Computed values

Q: What does PBEsol give for orthorhombic Sn2Si4C3Ge3 (space group Pmm2)?
A: The formation energy from the elements is 0.4 eV/atom.

Q: What does HSE06 give for rhombohedral CuFeSbAsS6 (space group R3) (remark: doubtful: it includes the strain energy of another functional's geometry)?
A: The formation energy from the elements is 0.0 eV/atom.

Q: What does MACE-MPA-0 (machine-learned potential) give for PtPdSe3S (space group C2/m) (P-1 order with 46% unlike pairs) (remark: doubtful: it includes the strain energy of another functional's geometry)?
A: The formation energy from the elements is -0.3 eV/atom.

Task: estimate the RPA@r2SCAN result for hexagonal AlInMo4C2 (space group P-6m2).
Answer: formation energy from the elements -0.1 eV/atom

Q: What does MACE-MPA-0 (machine-learned potential) give for Zr2CoAu3 (space group P4mm)?
A: The formation energy from the elements is -0.5 eV/atom.

Task: estimate the HSE06 result for hexagonal IrTlS2 (space group P63/mmc).
Answer: formation energy from the elements -0.5 eV/atom

Task: estimate the PBEsol result for tetragonal GaCo4Mn3 (space group I41/amd).
Answer: formation energy from the elements -0.1 eV/atom

Task: estimate the PBEsol result for orthorhombic InSbTe2 (space group Imma).
Answer: formation energy from the elements -0.2 eV/atom

Task: estimate the SCAN result for hexagonal Ti7ZrS8 (space group P-6m2) (remark: doubtful: it includes the strain energy of another functional's geometry).
Answer: formation energy from the elements -1.7 eV/atom

Q: What does OFR2 give for monoclinic Pd4TiHf2P4 (space group Pm) (remark: doubtful: it includes the strain energy of another functional's geometry)?
A: The formation energy from the elements is -0.9 eV/atom.

Task: estimate the SevenNet-0+D3(BJ) (machine-learned potential) result for triclinic C28H26Sn2 (space group P-1).
Answer: formation energy from the elements 0.0 eV/atom

Q: What does SOGGA give for tetragonal InFe7N2 (space group P4/mmm) (remark: doubtful: it includes the strain energy of another functional's geometry)?
A: The formation energy from the elements is -0.2 eV/atom.

Task: estimate the SCAN result for La4InSnGe4 (space group P4/m) (remark: doubtful: it includes the strain energy of another functional's geometry).
Answer: formation energy from the elements -0.9 eV/atom

Task: estimate the MACE-MPA-0 (machine-learned potential) result for Tl4SeS (space group R-3m).
Answer: formation energy from the elements -0.4 eV/atom

Q: What does MS-B86bl give for trigonal Zn2AgSc3 (space group P-3m1)?
A: The formation energy from the elements is -0.4 eV/atom.

Task: estimate the PET-MAD-S 1.6+D3(BJ) (machine-learned potential) result for monoclinic Bi6Se4S2Te3 (space group Cm).
Answer: formation energy from the elements -0.4 eV/atom

Q: What does r2SCAN-L give for tetragonal Al4Ir2Fe (space group I4/mmm)?
A: The formation energy from the elements is -0.6 eV/atom.

Q: What does HSE06 give for orthorhombic CoTa (space group Immm)?
A: The formation energy from the elements is 0.1 eV/atom.

Q: What does GAM give for rhombohedral Cd2Cu2Pd (space group R-3m)?
A: The formation energy from the elements is -0.1 eV/atom.

Task: estimate the PBEsol result for rhombohedral H4MnSb3NS6 (space group R3).
Answer: formation energy from the elements -0.3 eV/atom

Task: estimate the r2SCAN result for orthorhombic Al4CuAgPtNi (space group Pmm2).
Answer: formation energy from the elements -0.4 eV/atom

Task: estimate the vdW-DF-C09 result for monoclinic Al4Co4MoNbTi2 (space group Cm) (remark: doubtful: it includes the strain energy of another functional's geometry).
Answer: formation energy from the elements -0.3 eV/atom

Q: What does LDA give for trigonal Mo2CrSi2C5 (space group P3m1)?
A: The formation energy from the elements is 0.3 eV/atom.

Task: estimate the BEEF-vdW result for tetragonal NiSc2Li (space group P4/mmm).
Answer: formation energy from the elements -0.2 eV/atom

Q: What does rev-vdW-DF2 give for tetragonal Cd5HfSc4 (space group P4/mmm) (remark: doubtful: it includes the strain energy of another functional's geometry)?
A: The formation energy from the elements is -0.2 eV/atom.

Q: What does r2SCAN give for trigonal AcLi3As2 (space group P-3m1)?
A: The formation energy from the elements is -1.2 eV/atom.

Task: estimate the PBEsol result for Ca4Au4Si3Ge (space group R3).
Answer: formation energy from the elements -0.6 eV/atom

Task: estimate the MACE-MPA-0 (machine-learned potential) result for tetragonal In2Sr3O6 (space group I4/mmm).
Answer: formation energy from the elements -2.3 eV/atom

Task: estimate the PBEsol result for BaCoRh4P2 (space group Immm).
Answer: formation energy from the elements -0.6 eV/atom

Q: What does PBEsol give for delta-Ga3Ni5?
A: The formation energy from the elements is -0.4 eV/atom.

Task: estimate the LDA result for hexagonal NiSrSe3 (space group P63mc) (remark: doubtful: it includes the strain energy of another functional's geometry).
Answer: formation energy from the elements -0.8 eV/atom

Task: estimate the AM05 result for cubic Al4Co8Nb3Hf (space group Pm-3m) (remark: doubtful: it includes the strain energy of another functional's geometry).
Answer: formation energy from the elements -0.5 eV/atom